First-principles data

Neutral V_In (site 1 of 2) in ScInGaN3 (scandium indium gallium nitride) [C2] (36-atom simulation cell, with respect to the elemental phases) was studied in DFT (PBEsol) (remark: doubtful), where its ΔEf equals 4.6 eV.
Within DFT-LDA, Sb substituting for Si in V3Mo3Si2 [R32] (1 in 8) is found to have a density of states within about 0.4 eV of the Fermi energy of 0.518 states/eV per atom.
Neutral Ga_In in Ga3In2As3Sb2 [Cm] (30-atom simulation cell, with respect to the elemental phases) was studied in DFT (PBEsol), where its ΔEf equals -0.2 eV.
Within DFT (PBEsol), the Ru-Cu-Co compound Ru2CuCo2 [Cm] is found to have an atomic volume of 12 Å^3/atom.
Within r2SCAN meta-GGA, the Ba-Pd-Ag-Ga compound Ba2PdAg3Ga4 [P-4m2] (remark: doubtful: the k-mesh, or the interpolation on it, may be too coarse) is found to have a unit-cell edge length a of 4.574 angstrom and a unit cell dimension c of 11.01 angstrom.
MgPb3S3Se [P1] was studied in r2SCAN meta-GGA, where its unit-cell edge length a equals 4.115 angstrom, its b equals 7.181 angstrom and its unit cell dimension c equals 7.262 angstrom.
Within r2SCAN meta-GGA, the (001) surface plane of Cs3AuGe4 (cesium gold germanide) [Pmmn] (film 12.2 angstroms in thickness) is found to have a γ_surf of 0.4 J/m².
The (110) surface plane of Sc-Pd-Ga compound Sc4PdGa3 [P4/mmm] (film 11.7 angstroms in thickness) was studied in PET-OMat-S (machine-learned potential), where its γ_surf equals 1.1 J/m².
Within r2SCAN+rVV10, neutral V_Fe (next to 4 Fe, 6 Ni and 2 Pd) in Fe-Pd-Ni compound Fe6PdNi5 [Cmmm] (36 atoms per supercell) (remark: doubtful) is found to have a total magnetization of the cell of 61.04 μ_B.
Within r2SCAN meta-GGA, neutral V_Ge (4-fold site) in Ru3Ge7 (ruthenium germanide) [Im-3m] (40 atoms per supercell) is found to have a density of states within about 0.4 eV of the Fermi energy of 0.447 states/eV per atom.
Within DFT (PBEsol), Nb8FeCo7Si8 (niobium iron cobalt silicide) [Fmm2] (closely spaced dopants) is found to have a pair interaction energy (negative = attractive) of 0.033 eV.
Within EAM (force field), WPd3 [Pmmn] is found to have an incompressibility of 180 GPa.